NH2 adsorbed on Ir(111) precovered with 7.8 Cl per nm², 1.03 nm² cell by RPBE//rev-vdW-DF2 (remark: the same calculation in rev-vdW-DF2 missed its lab check on clean surfaces; the layer rearranges into a higher form than its reference, and a lower one may exist; the search may have missed a lower arrangement of the layer) -> ΔE_form (ref. NH₃(g) and H₂(g)) 0.73 eV, coverage-induced change in adsorption energy from the clean surface (positive if weaker) 0.65 eV
SiH₂F adsorbed on the NiSi (010) facet terminated by nickel and silicon (b axis shortest, c axis longest) by r2SCAN+rVV10//rev-vdW-DF2 (remark: the same calculation in rev-vdW-DF2 missed its lab check; a bond is so stretched that an adsorbate may be little more than its pieces; some starts fell apart, so it may be short-lived) -> E_form (ref. HF(g), SiH₄(g), H₂(g)) -2.49 eV
CH₃CH(CH₃)NCCH₃ surface species on a Ni₂Al₃(101̄1) slab with aluminum termination by RPBE//rev-vdW-DF2 (remark: the same calculation in rev-vdW-DF2 missed its lab check) -> E_form (ref. CH₄(g), NH₃(g), H₂(g)) 4.80 eV
interstitial H near the interface of amorphous ZrO2 on amorphous Al2O3, 0.3 Å into the amorphous Al2O3 from interface 2, bonded to 1 O at charge +1, bonded to 2 Zr at charge -1, Fermi level at the VBM of amorphous ZrO2, against H2 molecules by DFT (r2SCAN) (remark: one site in one model; the H stays a proton, with its electrons on the stack's own atoms; not checked against measurements) -> ΔHf (q = 0) 2.27 eV
AlH(N(CH3)3) adsorbed on Al/Ru-terminated RuAl(110) by r2SCAN+rVV10//rev-vdW-DF2 (remark: the same calculation in rev-vdW-DF2 missed its lab check; the slab's lower magnetic state isn't used) -> formation energy relative to Al(s), CH₄(g), NH₃(g) and H₂(g) -0.19 eV
interstitial Si near the interface of Si4O5N2 on Si(001), 0.3 Å into the amorphous Si4O5N2 from interface 1, bonded to 1 N + 3 Si at charge +2, bonded to 1 O + 2 Si at charge -2, Fermi level at the VBM of Si, against Si by DFT (r2SCAN) (remark: one site in one model; not checked against measurements) -> ΔHf (q = 0) 0.69 eV
fluorine interstitial (F_i) in amorphous Ga-Zn oxide with Ga:Zn = 5:1, site where it relaxes to a fluoride ion in charge state -1, F coordinated to two Ga atoms at 1.96 and 2.03 Å, EF at the CBM, relative to ½F₂ by hybrid DFT (HSE06) (remark: a learned potential made the glass; not checked against measurements; one site in one model; includes a lasting rearrangement of the glass) -> charged-state formation energy (q = -1) -3.42 eV
CN adsorbed on Al-terminated D023-ZrAl₃(110) by RPBE//rev-vdW-DF2 (remark: the same calculation in rev-vdW-DF2 missed its lab check) -> E_form (ref. CH₄(g), NH₃(g), H₂(g)) 2.33 eV
F interstitial in 1:4:1 (In:Ga:Zn) amorphous In-Ga-Zn oxide, site where it relaxes to a fluoride ion in the -1 charge state, F coordinated to Ga (1.88 Å) and In (2.18 Å), Fermi level at the CBM, relative to ½F₂ by HISS (remark: a learned potential made the glass; not checked against measurements; one site in one model) -> charged-state formation energy (q = -1) -4.46 eV
NiHCl surface species on a NiAl(100) slab with aluminum termination by RPBE//rev-vdW-DF2 (remark: the same calculation in rev-vdW-DF2 missed its lab check) -> ΔEf vs. Ni(s) and HCl(g) -2.58 eV
CH₃CH₂CHC on the Al/Cu-terminated η2-CuAl(001) surface, with a the longest and b the shortest cell axis by optB88-vdW//rev-vdW-DF2 (remark: the same calculation in rev-vdW-DF2 missed its lab check) -> ΔE_form (ref. CH₄(g) and H₂(g)) 3.86 eV
SiH2CH3 adsorbed on Si-terminated CoSi2(111) precovered with 5.4 Co per nm², 1.12 nm² cell by rev-vdW-DF2 (remark: this method missed its lab check on clean surfaces) -> E_form (ref. CH₄(g), SiH₄(g), H₂(g)) -2.07 eV, coverage-induced change in adsorption energy from the clean surface (positive if weaker) -1.43 eV